Computed values

Crystal  Case  Functional  Remark  Result
gas-phase reaction TiCl3(NSi2H6) → TiCl3 + NSi2H6  NSi2H6: disilylamido  r2SCAN-D4//PBE0-D3(BJ)  not checked against measurements  BDE_298 370.4 kJ/mol
the gas-phase reaction ZnH(OtBu) → ZnH + OtBu  -  CCSD(T)//PBE0-D3(BJ)  not checked against measurements  BDE_298 399.8 kJ/mol
gas-phase reaction ZnH(NEt2) → ZnH + NEt2  -  r2SCAN-D4//PBE0-D3(BJ)  not checked against measurements  BDE_298 281.6 kJ/mol
gas-phase reaction ZnMe(nBu) → ZnMe + nBu  -  ωB97M-V//PBE0-D3(BJ)  this method missed its lab check  BDE_298 286.3 kJ/mol; free energy change ΔG for the reaction at 298 K, 1 bar 238 kJ/mol; free energy change ΔG for the reaction at 500 K, 1 bar 203 kJ/mol; free energy change ΔG for the reaction at 700 K, 1 bar 168 kJ/mol
gas-phase reaction SbCl3(PH3) → SbCl3 + PH3  -  CCSD(T)//PBE0-D3(BJ)  not checked against measurements; a ligand is only loosely held  BDE_298 13.0 kJ/mol
the gas-phase reaction Mo(NtBu)2H2 → Mo(NtBu)2H + H  -  CCSD(T)//PBE0-D3(BJ)  not checked against measurements  BDE_298 305.5 kJ/mol
the gas-phase reaction Cr(CO)6 → Cr(CO)5 + CO  -  ωB97M(2)//PBE0-D3(BJ)  this method missed its lab check  BDE_298 188.8 kJ/mol
gas-phase reaction GeMe3(OCH2CF3) → GeMe3 + OCH2CF3  -  ωB97M-V//PBE0-D3(BJ)  not checked against measurements  BDE_298 404.2 kJ/mol; free energy change ΔG for the reaction at 298 K, 1 bar 348 kJ/mol; free energy change ΔG for the reaction at 500 K, 1 bar 308 kJ/mol; free energy change ΔG for the reaction at 700 K, 1 bar 267 kJ/mol
gas-phase reaction B(SiH3)Cl2 → B(SiH3)Cl + Cl  -  ωB97M(2)//PBE0-D3(BJ)  not checked against measurements  BDE_298 495.5 kJ/mol
gas-phase reaction MoCl4(thf)2 → MoCl3(thf)2 + Cl  thf: tetrahydrofuran  ωB97M(2)//PBE0-D3(BJ)  -  BDE_298 291.8 kJ/mol
gas-phase reaction TiCl2(OH)2 → TiCl(OH)2 + Cl  -  ωB97M(2)//PBE0-D3(BJ)  -  BDE_298 392.3 kJ/mol
gas-phase reaction Ru(CO)4(CNMe) → Ru(CO)4 + CNMe  CNMe: methyl isocyanide  ωB97M-V//PBE0-D3(BJ)  this method missed its lab check  BDE_298 151.8 kJ/mol; free energy change ΔG for the reaction at 298 K, 1 bar 107 kJ/mol; free energy change ΔG for the reaction at 500 K, 1 bar 74 kJ/mol; free energy change ΔG for the reaction at 700 K, 1 bar 41 kJ/mol
gas-phase reaction Y(thd)3 → Y(thd)2 + thd  thd: 2,2,6,6-tetramethyl-3,5-heptanedionato  ωB97M(2)//PBE0-D3(BJ)  not checked against measurements; the functionals disagree widely; the program warned about an electronic state  BDE_298 560.9 kJ/mol
gas-phase reaction SbCl2(OEt) → SbCl2 + OEt  -  PBE0-D3(BJ)  not checked against measurements  BDE_298 287.0 kJ/mol; entropy of reaction at 298 K and 1 bar 186 J/(mol K)
gas-phase reaction Ir(CO)4 → Ir(CO)3 + CO  -  CCSD(T)//PBE0-D3(BJ)  not checked against measurements  BDE_298 116.1 kJ/mol
gas-phase reaction W(vinyl)F5 → WF5 + vinyl  -  ωB97M(2)//PBE0-D3(BJ)  not checked against measurements  BDE_298 240.1 kJ/mol
gas-phase reaction ZrCl4(NHMe2) → ZrCl4 + HNMe2  -  CCSD(T)//PBE0-D3(BJ)  not checked against measurements  BDE_298 110.8 kJ/mol
gas-phase reaction Hf(OH)4 → Hf(OH)3 + OH  -  ωB97M(2)//PBE0-D3(BJ)  not checked against measurements  BDE_298 537.1 kJ/mol
gas-phase reaction GaHI2 → GaHI + I  -  ωB97M-V//PBE0-D3(BJ)  not checked against measurements  BDE_298 280.4 kJ/mol; free energy change ΔG for the reaction at 298 K, 1 bar 240 kJ/mol; free energy change ΔG for the reaction at 500 K, 1 bar 212 kJ/mol; free energy change ΔG for the reaction at 700 K, 1 bar 184 kJ/mol
gas-phase reaction BiMe2(NEtMe) → BiMe2 + NEtMe  -  PBE0-D3(BJ)  not checked against measurements  BDE_298 167.5 kJ/mol; entropy of reaction at 298 K and 1 bar 196 J/(mol K)
gas-phase reaction PMe2Ph → PMe2 + Ph  -  CCSD(T)//PBE0-D3(BJ)  not checked against measurements  BDE_298 351.2 kJ/mol
the gas-phase reaction Ag(hfac)(PEt3) → Ag(hfac) + PEt3  hfac: hexafluoroacetylacetonato  ωB97M(2)//PBE0-D3(BJ)  not checked against measurements  BDE_298 184.5 kJ/mol
the gas-phase reaction GeBr2 → GeBr + Br  -  PBE0-D3(BJ)  -  BDE_298 334.6 kJ/mol; entropy of reaction at 298 K and 1 bar 114 J/(mol K)
the gas-phase reaction LaCl2 → LaCl + Cl  -  r2SCAN-D4//PBE0-D3(BJ)  not checked against measurements; a ground state's spin is unsure  BDE_298 511.2 kJ/mol
gas-phase reaction Mg(mmp)2 → Mg(mmp) + mmp  mmp: 1-methoxy-2-methyl-2-propoxo  r2SCAN-D4//PBE0-D3(BJ)  not checked against measurements  BDE_298 453.5 kJ/mol
gas-phase reaction Fe(C4H6)(CO)3 → Fe(C4H6)(CO)2 + CO  C4H6: butadiene  r2SCAN-D4//PBE0-D3(BJ)  this method missed its lab check; a ground state's spin is unsure  BDE_298 216.8 kJ/mol
the gas-phase reaction NF2Cl → NF2 + Cl  -  PBE0-D3(BJ)  not checked against measurements  BDE_298 141.2 kJ/mol; entropy of reaction at 298 K and 1 bar 133 J/(mol K)
gas-phase reaction GaF3(C2H4) → GaF3 + C2H4  -  CCSD(T)//PBE0-D3(BJ)  -  BDE_298 65.8 kJ/mol
gas-phase reaction Fe(cod)(CO)3 → Fe(cod)(CO)2 + CO  cod: 1,5-cyclooctadiene  ωB97M-V//PBE0-D3(BJ)  this method missed its lab check; unsure, as CCSD(T) disagrees  BDE_298 98.6 kJ/mol; free energy change ΔG for the reaction at 298 K, 1 bar 48 kJ/mol; free energy change ΔG for the reaction at 500 K, 1 bar 12 kJ/mol; free energy change ΔG for the reaction at 700 K, 1 bar -23 kJ/mol
the gas-phase reaction MoF5(NEt2) → MoF5 + NEt2  -  ωB97M(2)//PBE0-D3(BJ)  not checked against measurements  BDE_298 220.4 kJ/mol
gas-phase reaction LaCl3(py) → LaCl3 + pyridine  py: pyridine  PBE0-D3(BJ)  not checked against measurements  BDE_298 128.6 kJ/mol; entropy of reaction at 298 K and 1 bar 153 J/(mol K)
gas-phase reaction Hf(NEtMe)4 → Hf(NEtMe)3 + NEtMe  -  PBE0-D3(BJ)  not checked against measurements  BDE_298 376.6 kJ/mol; entropy of reaction at 298 K and 1 bar 206 J/(mol K)